Computed values

out-diffusion of hydrogen at the (110) face of copper (H_sub → H_ads without quantum tunneling, 1.8 atoms nm⁻², minimum-energy sites, subsurface site taken within the first 2.15 Å) was studied in rev-vdW-DF2 + harmonic transition-state theory, where its log₁₀[k(200 °C)/s⁻¹] equals 8.6, its log₁₀[k(300 °C)/s⁻¹] equals 9.3 and its log₁₀[k(400 °C)/s⁻¹] equals 9.9.
Within ωB97M-V//ωB97X-D3(BJ), the gas-phase dissociation GeFI⁺ → GeF⁺ + I (remark: not checked against measurements) is found to have an energy change on dissociation at 0 K of 0.93 eV.
Within transition-state theory on RPBE//r2SCAN+rVV10, the etch step (*O)SiF3 + FNO(g) → *ONO + SiF4(g) (FNO breaking the last Si-O back bond; once the site has reacted with 1 HF) on α-quartz SiO2(0001) with 9.7 F per nm² (1.44 nm² cell) (remark: r2SCAN+rVV10 missed its lab check on barriers; a lower path may exist) is found to have a log10 reaction rate (s⁻¹ per free site, from gas, 1 Torr, 25 °C) of -32.2, a log10 reaction rate (s⁻¹ per free site, from gas, 1 Torr, 250 °C) of -18.4 and a log10 reaction rate (s⁻¹ per free site, from gas, 1 Torr, 600 °C) of -10.8.
Within HSE06, substitutional Zn on the Ga site (Zn_Ga) in alpha-GaN (charge 0, spin 1/2, about Cs symmetry, nucleus: Ga with 4 N at 1.93 to 1.96 Å, 4.62 Å from the atom with the most spin, mean of 2 alike) (remark: the isotropic part lacks core polarization) is found to have an isotropic hyperfine parameter a(⁶⁹Ga) of -19.4 MHz and an axial hyperfine coupling constant b of ⁶⁹Ga (with A∥ = a + 2b) of 1.20 MHz.
interstitial H at the Σ11 (113)[1-10] symmetric tilt grain boundary in fluorite CoSi2 (one solute atom per 0.94 nm²) was studied in PBEsol (remark: not checked against measurements; the fracture surfaces are metastable), where its Rice-Wang change in cleavage work per impurity atom (negative when embrittling), impurity at its minimum-energy site on either cleaved surface equals -0.77 eV.
Within LAK on r2SCAN geometries, an O atom (bonded to 1 In, 1 Ga and 1 Zn; 2.43 Å from the defect) at interstitial H (charge -1; as a hydroxyl; nearest metals Zn at 2.3 Å, Zn at 2.5 Å, In at 2.5 Å, In at 2.8 Å and Ga at 3.0 Å) in amorphous In-Ga-Zn oxide (In:Ga:Zn = 3:1:1) (remark: such values missed their lab check; a learned potential made the glass; metals trap two of the electrons, and in HSE06 such forms are almost never as stable as charge +1; includes a lasting rearrangement of the glass) is found to have a C_Q(¹⁷O) of -3.56 MHz.
Within r2SCAN+rVV10, the reaction Si-H + HF → Si-F + H2 of one molecule with one Si-H bond in Si40C44H60 model of a-SiC:H at 42 at% H (cleavage of one typical 1.49 Å bond between the attacked Si (bonded to 2 H, 2 C) and H (bonded to 1 Si)) (remark: barely checked against measurements; the glass is a bond-switching model; probably about 0.2 eV too low, to judge by coupled cluster on molecules) is found to have a saddle-point energy (isolated molecule + pristine glass taken as zero) of 1.27 eV and a ΔE‡ relative to the molecule's lowest minimum beside the bond of 1.70 eV.
gaseous BCl2Br (name: bromodichloroborane) was studied in ωB97M-V//ωB97X-D3(BJ), where its energy of the relaxed cation relative to the cation at the neutral geometry equals -0.24 eV.
Within HSE06, Zn-Ge co-doped wurtzite AlN with 8.33% Zn and 8.33% Ge on the cation sites (zero stress, one Al40Zn4Ge4N48 special quasirandom structure (SQS)) (remark: the same calculation in r2SCAN+rVV10 missed its lab check) is found to have an optical dielectric constant normal to the c-axis of 4.32 and a high-frequency dielectric constant parallel to the c axis of 4.52.
Within r2SCAN, a Ga atom (with a share of the trapped electrons; neighbours O at 1.82, 1.84 and 1.86 Å; nearest metal Ga at 2.37 Å; 1.73 Å from the defect) at an O vacancy (charge 0; the missing O was bonded to 3 Ga; nearest metals Ga at 1.7 Å, Ga at 1.9 Å, Ga at 2.4 Å, Ga at 2.8 Å and Zn at 3.3 Å) in amorphous InGaZnO4 (cooled at 3 K/ps) (remark: such values missed their lab check; a learned potential made the glass) is found to have a ⁷¹Ga quadrupolar coupling constant C_Q of 13.1 MHz and an asymmetry ηQ of the quadrupole coupling tensor of 0.62.
The (111) CTB in cubic C (Fd-3m, cubic) (normal strain of −3% across the plane (negative = compressive), σ⊥ held at the resulting value and its work included) was studied in HSE06 on r2SCAN geometries (remark: not checked against measurements), where its planar fault energy equals 257 mJ/m².
Within HSE06, Zr_Mo + H adatom pair in a suspended 2H-MoS2 monolayer is found to have a stable charge state at midgap Fermi level of -1 e, a maximum stable defect charge q_max of 0.00 e and a minimum stable defect charge q_min of -1 e.
the reaction SiHN(C(CH3)(NCH3))(CH3)* → SiN(C(CH3)(NCH3))(CH3)* + H* on Ni/Si-terminated NiSi(111) was studied in rev-vdW-DF2 (remark: this method missed its lab check; the surface itself rearranges), where its energy barrier for the surface reaction from the adsorbed initial state equals 0.08 eV.
Within a collision-limit estimate on ωB97M(2)//PBE0-D3(BJ), the gas-phase reaction AuMe(py) → AuMe + pyridine (py: pyridine) (remark: not checked against measurements) is found to have a log10 of an upper bound on the high-pressure rate constant in s⁻¹ at 200 °C of 1.8, a log10 of an upper bound on the high-pressure rate constant in s⁻¹ at 300 °C of 4.6 and a log10 of an upper bound on the high-pressure rate constant in s⁻¹ at 400 °C of 6.5.
the gas-phase reaction Ir(thd)(CO)2 → Ir(thd)(CO) + CO (thd: 2,2,6,6-tetramethyl-3,5-heptanedionato) was studied in a collision-limit estimate on PBE0-D3(BJ) (remark: not checked against measurements), where its log10 of an upper bound on the high-pressure rate constant in s⁻¹ at 200 °C equals -14.9, its log10 of an upper bound on the high-pressure rate constant in s⁻¹ at 300 °C equals -9.0 and its log10 of an upper bound on the high-pressure rate constant in s⁻¹ at 400 °C equals -4.9.
An O atom (neighbours Ga at 1.95 Å (which has 5 O), Zn at 1.96 Å (4 O), Zn at 2.00 Å (4 O), In at 2.20 Å (5 O)) in amorphous In-Ga-Zn-O (In:Ga:Zn = 1:3:2) (melt-quench model no. 3, without defects, 1 eV smearing, energy calibration from the experimental ZnO peak position) was studied in LAK with a full core hole on r2SCAN geometries (remark: not checked against measurements; a learned potential made the glass), where its O K-edge XAS peak cross-section (1st of 3 peaks) equals 1.13 Mb, its O K-edge absorption cross section at the 2nd of 3 peaks equals 0.85 Mb and its oxygen K-edge X-ray absorption cross section at peak 3 of 3 equals 0.73 Mb.